Calculated properties

When MoI2* + H* -> MoI* + HI* on Mo (321) is calculated with harmonic transition-state theory on optB88-vdW//rev-vdW-DF2 (remark: the same calculation in rev-vdW-DF2 missed its lab check on barriers; no saddle, and the path may rise further), the log10 of the forward rate constant in s⁻¹ (200 °C, per site at unit coverages) is -13.4, the log10 of the forward rate constant in s⁻¹ (300 °C, per site at unit coverages) is -8.6 and the log10 of the forward rate constant in s⁻¹ (400 °C, per site at unit coverages) is -5.3. We ran r2SCAN+rVV10 on the reaction Si-O + NH3 → Si-NH2 + H-O of one molecule with one Si-O bond in amorphous phosphosilicate with a 1:8 phosphorus-to-silicon atom ratio (represented by Si32P4O74) (single typical site: bond length 1.61 Å, Si under attack with 4 O neighbors, departing O with 2 Si neighbors and a bond angle of 156°) (remark: the glass is a bond-switching model; other bonds change too; the attacked bond doesn't fully break) and found that its zero-point correction to the reaction energy (from the free gas and the empty glass) is 0.13 eV. When substitutional Si on the P site in cubic BP ([defect] = 1×10²⁰ cm⁻³, q = -1, ignoring scattering from mobile carriers) is calculated with r2SCAN + T-matrix and Boltzmann transport (remark: this method missed its lab check on dopants that give free carriers; the change in the bonds probably reaches beyond the atoms calculated), the mean phonon-defect scattering rate from the mass change alone (1.5 THz) is 0.00030 ns⁻¹, the mean phonon-defect scattering rate from the mass change alone (2 THz) is 0.00096 ns⁻¹, the mean phonon-defect scattering rate from the mass change alone (3 THz) is 0.0052 ns⁻¹, the mean phonon-defect scattering rate from the mass change alone (4 THz) is 0.018 ns⁻¹, the mean phonon-defect scattering rate from the mass change alone (6 THz) is 0.14 ns⁻¹ and the mean phonon-defect scattering rate from the mass change alone (8 THz) is 0.79 ns⁻¹. When SiH2OCH3(a) → SiHOCH3(a) + H(a) on the Si-terminated (10-12) face of TaSi2 is calculated with optB88-vdW//rev-vdW-DF2 (remark: not checked against measurements; the surface itself rearranges), the reaction energy (each species adsorbed separately) is -0.04 eV. When ZrO2 in the monoclinic P21/c phase (film constrained in plane to the (001) net of the polar phase, biaxially strained by -2%, in its own energetically favored orientation) is calculated with r2SCAN+rVV10, the effective coordination number of Zr is 6.7, the mean bond length of Zr is 2.124 Å, the effective coordination number of O is 3.4 and the mean bond length of O is 2.123 Å. We ran r²SCAN on N on O's site in amorphous Ga-Zn oxide (Ga:Zn = 2:1) (at an O site originally bonded to Ga at 1.83 Å, Ga at 1.94 Å, Zn at 2.09 Å) (remark: a learned potential made the glass; not checked against measurements, and a related check on crystals missed; a single hole may be bound too weakly; one site in one model; includes a lasting rearrangement of the glass) and found that its transition level below conduction band (+1/0) is 1.60 eV and its transition level above valence band (+1/0) is 0.46 eV. When the O atom (of those within 4 Å) whose 1s level changes most at an O vacancy (charge +2) in In-Zn-O in the amorphous phase (In:Zn at. ratio 1:1) is calculated with r2SCAN ΔSCF (remark: not checked against measurements; a learned potential made the glass; some sites aren't minima in HSE06; some sites include a lasting rearrangement of the glass), the scatter (1σ) of the core-level O 1s binding-energy shift (over 16 sites) is 0.41 eV. When the reaction MoCl5 → MoCl5* (between the inhibitors) at a full inhibitor layer of methanethiol (bound by MeSH → CH3S* + ½ H2; 6.2 per nm²) on pristine TiN(100) (1.78 nm² periodic slab, gas held at 10 Pa) is calculated with transition-state theory on r2SCAN+rVV10 (remark: not checked against measurements; from a constrained structure, not a true saddle; its electronic state is in doubt; the adsorbed precursor is ionized, so this holds only at about one per cell; the product can fall back, so it assumes a further step that takes 1 s; the top may be a constrained point on the way into the layer; with estimated vibrations), the log10 of the net rate per site in s⁻¹, ignoring competing reactions (250 °C) is 4.1, the log10 of the net rate per site in s⁻¹, ignoring competing reactions (400 °C) is 3.7 and the log10 of the net rate per site in s⁻¹, ignoring competing reactions (550 °C) is 0.5. We ran DD-r2SCAN on Ru on Ga's site in wurtzite GaN in P63mc (net spin 0 μB at charge +1 and 1 μB at charge 0) and found that its transition level above valence band (+1/0) is 2.57 eV and its transition level below conduction band (+1/0) is 1.12 eV. We ran ωB97M-V/C-PCM//B3LYP-D4 with no outer waters on the aqueous equilibrium [MoO2(OH)2(H2O)] + C3H6O3 ⇌ [MoO2(C3H5O3)(OH)(H2O)] + H2O (ligand, in any protonation state: L-lactate) (remark: not checked against measurements, and ωB97M-V/SMD's mean absolute error on binding constants is 8.1 log units) and found that its log10 of the equilibrium constant at 25 °C is 2.4. When Ta,N-codoped polar orthorhombic HfO2 (Pca2₁) with Ta on 3.12% of cation sites and N on 1.56% of anion sites (0 GPa, Hf31TaO63N quasirandom supercell, single configuration) is calculated with r2SCAN+rVV10 (remark: not checked against measurements), the Hill bulk modulus is 230 GPa and the Hill shear modulus is 122 GPa. We ran GGA-PBEsol on a 3-atom Ru cluster on Si(100)-(2×1), with one Cl on each dimer atom (lowest form found, including any reaction with the surface) (remark: the same calculation in r2SCAN+rVV10 missed its lab check; an atom lies within the surface; it reacts with the surface, and a lower structure may well be missing) and found that its binding energy per atom against isolated adatoms (positive if bound) is 1.07 eV, its energy per atom relative to the bulk metal is 0.92 eV and its binding energy per atom against free atoms (positive if bound) is 6.84 eV.